Simulation summary

Q: What does PBEsol give for layered hexagonal (held flat) AlN with Mg on 8.33% of the cation sites and Ti on 8.33% of the cation sites (clamped to the wurtzite phase's (0001) plane at -1% biaxial strain, one quasi-random Al40Mg4Ti4N48 cell) (remark: the same calculation in HSE06 missed its lab check)?
A: The calculated energy gap (counting any defect levels) is 1.1 eV.

Task: estimate the HSE06 on r2SCAN+rVV10 geometries result for antipolar orthorhombic (Pbca) Hf0.75Zr0.25O2 with Sc on 12.5% of the cation sites and compensating vacancies on 3.12% of the O sites (stress-free, one quasi-random Hf21Zr7Sc4O62 cell) (remark: not checked against measurements).
Answer: calculated energy gap (counting any defect levels) 5.2 eV

Task: estimate the HSE06 on r2SCAN+rVV10 geometries result for Be-Sn co-doped wurtzite GaN with 4.17% Be and 4.17% Sn on the cation sites (zero pressure, one Ga₄₄Be₂Sn₂N₄₈ SQS) (remark: this method missed its lab check).
Answer: calculated energy gap (counting any defect levels) 3.0 eV

Q: What does optB86b-vdW give for a bilayer of BiTeCl (Te-Bi-Cl from the bottom) on BiTeCl (Cl-Bi-Te from the bottom) in AcB AcB stacking (registry given bottom first, anions in caps) (remark: not checked against measurements)?
A: The calculated energy gap is 1.3 eV.

Task: estimate the LDA result for a bilayer of SnSSe (S-Sn-Se from the bottom) on ZrSe2 in AbC BaC stacking (sites lettered from the bottom, anions in capitals, strained to a common lattice) (remark: not checked against measurements; rough, as the gap is nearly or fully closed).
Answer: calculated energy gap 0.1 eV

Q: What does HSE06 on r2SCAN+rVV10 geometries give for polar orthorhombic (Pca21) Hf0.5Zr0.5O2 with Sc on 3.12% of the cation sites and P on 3.12% of the cation sites (stress-free, one quasi-random Hf15Zr15ScPO64 cell) (remark: not checked against measurements)?
A: The calculated energy gap (counting any defect levels) is 5.5 eV.

Task: estimate the HSE06 on r2SCAN+rVV10 geometries result for barium-doped HfO₂ in the polar Pca2_1 phase, Ba on 6.25% of cation sites with compensating V_O on 3.12% of O sites (film orientation (111), -2% biaxial strain, single quasi-random Hf₃₀Ba₂O₆₂ supercell, lowest unconstrained path located for switching 32 formula units).
Answer: calculated energy gap (at the transition state) 5.5 eV

Q: What does HSE06 on r2SCAN+rVV10 geometries give for monolayer AgBiP₂Se₆ with a CuInP₂S₆-type structure (upward-pointing dipole, relaxed from a polar starting structure) (remark: not checked against measurements)?
A: The calculated energy gap is 2.4 eV.

Q: What does HSE06 on r2SCAN+rVV10 geometries give for the perovskite compound PbTiO₃ (P4mm structure at its equilibrium lattice parameters) (remark: not checked against measurements)?
A: The calculated energy gap is 3.0 eV.

Q: What does HSE06 on r2SCAN+rVV10 geometries give for a bilayer of boron phosphide on MoSSe (S-Mo-Se from the bottom) in AbA Bc stacking (stacking listed bottom to top, anions in uppercase, layers strained to a common in-plane lattice constant) (remark: not checked against measurements)?
A: The calculated energy gap is 1.3 eV.

Task: estimate the DD-PBE0 on r2SCAN+rVV10 geometries result for BaZrO₃ perovskite with 1 Zr on Ba sites and 1 barium vacancy per 8 f.u. (Pmm2 symmetry, lowest in energy of the configurations tested, relaxed at zero stress) (remark: not checked against measurements).
Answer: calculated energy gap 5.2 eV

Task: estimate the HSE06 on r2SCAN+rVV10 geometries result for Sc/W-codoped Hf₀.₅Zr₀.₅O₂ in the antipolar Pbca phase, 12.5 cation% Sc and 6.25 cation% W (zero pressure, one Hf₁₃Zr₁₃Sc₄W₂O₆₄ SQS) (remark: not checked against measurements).
Answer: calculated energy gap (counting any defect levels) 3.7 eV

Task: estimate the HSE06 result for HfO₂:(Si,Ce) in the polar Pca2₁ phase, on 3.12% and 3.12% of cation sites respectively (zero pressure, one Hf₃₀SiCeO₆₄ SQS) (remark: not checked against measurements).
Answer: calculated energy gap (counting any defect levels) 4.1 eV

Task: estimate the HSE06 on r2SCAN+rVV10 geometries result for Y-doped wurtzite AlN with Y on 16.7% of cation sites, confined to alternate (0001) planes (relaxed lattice, Al₄₀Y₈N₄₈ simulation cell) (remark: this method missed its lab check).
Answer: calculated energy gap (counting any defect levels) 4.3 eV

Task: estimate the r2SCAN result for rock salt AlN with Ga on 16.7% of the cation sites and Y on 16.7% of the cation sites (stress-free, one quasi-random Al32Ga8Y8N48 cell) (remark: the same calculation in HSE06 missed its lab check).
Answer: calculated energy gap (counting any defect levels) 3.0 eV

Task: estimate the HSE06 on r2SCAN+rVV10 geometries result for calcium-doped Hf₀.₂₅Zr₀.₇₅O₂ in the polar Pca2_1 phase, Ca on 3.12% of cation sites with compensating V_O on 1.56% of O sites (zero stress, single Zr₂₄Hf₇CaO₆₃ SQS cell, homogeneous polarization switching with polar and spacer layers interchanged).
Answer: calculated energy gap (at the transition state) 5.3 eV